{"formula": "Mo2NiPd11Zn2", "sg": "I4/mmm", "xc": "PET-OMat-S (machine-learned potential)", "heat of formation [eV per atom]": -0.2}
{"formula": "TiNb5Ge2", "sg": "Amm2", "xc": "HSE06", "heat of formation [eV per atom]": -0.3}
{"formula": "Pd8Al", "sg": "I4/mmm", "xc": "PBEsol", "heat of formation [eV per atom]": -0.3}
{"formula": "MgScAu2", "sg": "P63/mmc", "xc": "PBEsol", "heat of formation [eV per atom]": -0.7}
{"formula": "TaRhNi4", "sg": "F-43m", "xc": "rev-vdW-DF2", "heat of formation [eV per atom]": -0.3}
{"formula": "Pd4As", "sg": "P-421c", "xc": "LDA", "remark": "doubtful: it includes the strain energy of another functional's geometry", "heat of formation [eV per atom]": -0.3}
{"formula": "Zr4N5", "sg": "I4/m", "xc": "OFR2", "remark": "doubtful: it includes the strain energy of another functional's geometry", "heat of formation [eV per atom]": -1.8}
{"formula": "HfWPd2Si2", "sg": "Pmn21", "xc": "r2SCAN", "heat of formation [eV per atom]": -0.6}
{"formula": "ordered AtBr2.5Cl0.5", "sg": "Cm", "xc": "rVV10", "heat of formation [eV per atom]": -0.5}
{"formula": "MgHfAs2", "sg": "R3m", "xc": "PET-OMAD-S (machine-learned potential)", "heat of formation [eV per atom]": -0.7}
{"formula": "YScAlN3", "sg": "Cm", "xc": "MACE-MPA-0 (machine-learned potential)", "heat of formation [eV per atom]": -1.5}
{"formula": "Mn2FePtPd8", "sg": "Cm", "xc": "HSE06", "remark": "doubtful: it includes the strain energy of another functional's geometry", "heat of formation [eV per atom]": -0.5}
{"formula": "Rh4As4TeSe3", "sg": "R3", "xc": "PET-OMAD-S (machine-learned potential)", "heat of formation [eV per atom]": -0.6}
{"formula": "ordered Hf2Al0.25Ga0.75N", "sg": "R-3m", "xc": "PET-OMat-S (machine-learned potential)", "heat of formation [eV per atom]": -1.1}
{"formula": "ZrNi2Si2", "sg": "P4/nmm", "xc": "r2SCAN", "heat of formation [eV per atom]": -0.8}
{"formula": "Hf5In", "sg": "P4/mmm", "xc": "PET-OMat-S (machine-learned potential)", "heat of formation [eV per atom]": 0.0}
{"formula": "PtPd3Bi8", "sg": "R-3", "xc": "PET-OMAD-S (machine-learned potential)", "heat of formation [eV per atom]": -0.2}
{"formula": "ZrSnS4", "sg": "Imma", "xc": "optB88-vdW", "heat of formation [eV per atom]": -1.2}
{"formula": "Cr3Au5", "sg": "Cmmm", "xc": "LDA", "remark": "not the ground state; doubtful: it includes the strain energy of another functional's geometry", "heat of formation [eV per atom]": 0.4}
{"formula": "SrOsO3", "sg": "C2/m", "xc": "r2SCAN+rVV10", "heat of formation [eV per atom]": -2.0}
{"formula": "ordered Mg0.5Hg0.25Zn0.25S", "sg": "I-42m", "xc": "r2SCAN+D3(BJ)-ATM+SOC", "remark": "doubtful: it includes the strain energy of another functional's geometry", "heat of formation [eV per atom]": -1.2}
{"formula": "FeCoNi2", "sg": "P-3m1", "xc": "r2SCAN", "remark": "doubtful: it includes the strain energy of another functional's geometry", "heat of formation [eV per atom]": 0.0}
{"formula": "TiVO4", "sg": "Pmc21", "xc": "rSCAN", "remark": "doubtful: it includes the strain energy of another functional's geometry", "heat of formation [eV per atom]": -3.0}
{"formula": "CaLa2RhO6", "sg": "R-3", "xc": "TM", "remark": "doubtful: it includes the strain energy of another functional's geometry", "heat of formation [eV per atom]": -2.6}
{"formula": "ZrMoN2", "sg": "Pnma", "xc": "LDA", "remark": "doubtful: it includes the strain energy of another functional's geometry", "heat of formation [eV per atom]": -1.7}
{"formula": "Hg2ZnCd3S2Se4", "sg": "P1", "xc": "PBEsol", "remark": "doubtful: it relaxed to a cell whose proportions differ from the given one's by over 8%", "heat of formation [eV per atom]": -0.5}
{"formula": "V3Ru5", "sg": "Pbam", "xc": "HSE06", "remark": "doubtful: it includes the strain energy of another functional's geometry", "heat of formation [eV per atom]": -0.4}
{"formula": "ordered LaP0.8Sb0.2", "sg": "C2/m", "xc": "r2SCAN", "heat of formation [eV per atom]": -1.7}
{"formula": "Cs4PbGe3Sb4", "sg": "Cm", "xc": "PBEsol", "heat of formation [eV per atom]": -0.3}
{"formula": "Na2Li2HfO4", "sg": "C2/m", "xc": "BEEF-vdW", "remark": "doubtful: it includes the strain energy of another functional's geometry", "heat of formation [eV per atom]": -2.4}
{"formula": "KGa", "sg": "Pnma", "xc": "r2SCAN", "heat of formation [eV per atom]": -0.1}
{"formula": "Pb5SnSe4S2", "sg": "P2/m", "xc": "LAK", "remark": "doubtful: it includes the strain energy of another functional's geometry", "heat of formation [eV per atom]": -0.6}